Computed values

DFT-HSE06 predicts that Nb₂CaSr₃O₉ (space group P2₁/c) has a calculated E_g^dir of 4.75 eV and a calculated band gap with SOC of 4.72 eV. DFT-r2SCAN predicts that Au₄Pd₇Zr (space group P-1) has an electronic density of states N(E_F) with SO coupling of 0.37 per eV per atom. DFT-r2SCAN predicts that SnLa₃ (space group Pm-3m) has a net μ_spin (SOC) of 0.43 μB per formula unit. DFT-r2SCAN gives Sn₁₂Co₄La (space group Im-3) a magnitude of the Co quadrupole coupling constant of 53.6 MHz, a position of the highest-frequency peak in the cobalt NQR spectrum of 11.3 MHz, an electric field gradient V_zz at Sn of -20.7 ×10²¹ V/m² and a quadrupole asymmetry parameter for tin of 0.58. r2SCAN+rVV10 gives Mg₃GeI₈ (space group R-3m) a distance to the convex hull of 3 meV per atom, a cohesive energy (E_coh) of 2.75 eV atom⁻¹, a calculated density of 4.62 g/cm³ and an E_form (SOC) of -0.973 eV atom⁻¹. DFT-r2SCAN predicts that IrRhY₂ (space group P4/mmm) has an avg. Bader vol. (Y) of 14.1 Å³, an avg. Bader vol. (Rh) of 24.9 Å³ and an avg. Bader vol. (Ir) of 26.7 Å³. r2SCAN shifted to the HSE06 gap gives K3(S2O7)(HSO4) (space group P21/c) a principal refractive index at 589 nm (axis nearly normal to the ab plane) of 1.53, a RI at 589 nm (vibration direction 3° from a) of 1.54 and a refractive index along the b axis at 589 nm of 1.55. r2SCAN+rVV10 predicts that CsLiMgS2 (space group I-4m2) has an elastic stiffness C11 of 70.3 GPa, an elastic stiffness C12 of 12.0 GPa, an elastic stiffness C13 of 17.9 GPa, an elastic stiffness C33 of 45.3 GPa, an elastic stiffness C44 of 16.3 GPa and an elastic stiffness C66 of 26.6 GPa. DFT-r2SCAN gives La5MgS8 (space group I-4) an imaginary part of the dielectric constant due to interband transitions at 3 eV of 1.7 and an imaginary part of the dielectric constant due to interband transitions at 5 eV of 9.3. r2SCAN shifted to the HSE06 gap+SOC gives KBiSnI6 (space group P312) an ordinary refractive index at 589 nm of 2.81 and a refractive index n_c at 589 nm of 2.69. DFT-r2SCAN predicts that Ru₂CrV₅ (space group I4/mmm) has an average spin moment m_s per Cr site including the moments it induces of 0.89 μB. r2SCAN+SOC gives AuK₅Br₄ (space group C2/m) a spin-splitting energy ΔE (VB) of 0.00 meV, a valence-band spin-splitting constant of 0.00 eV Å, a spin-splitting energy ΔE (CB) of 0.00 meV and a spin-splitting coefficient α_CB of 0.00 eV Å. r2SCAN+rVV10 predicts that LiAg2LaCl6 (space group R3) has a Li–Cl nearest-neighbor distance of 2.54 Å, an Ag–Cl nearest-neighbor distance of 2.64 Å and a La–Cl nearest-neighbor distance of 2.77 Å. DFT-r2SCAN predicts that Sn₂CaSr (space group P4/mmm) has a real dielectric function ε_1(633 nm) of -5.6 and an imaginary part of the dielectric function at 633 nm of 7.3. DFT-r2SCAN gives Hf4Co3Rh (space group R-3m) a magnetization M of 0.47 μB per atom. DFT-r2SCAN gives AlLiP₄O₁₂ (space group Pbcn) an elastic stiffness C44 of 24.3 GPa, an elastic stiffness C55 of 39.7 GPa and an elastic stiffness C66 of 60.5 GPa.